First-principles data

* orthorhombic ordered Sc0.5In0.5N in Cmmm, 1:1 superlattice: PET-OMat-S (machine-learned potential) elastic Debye temperature 364.5 K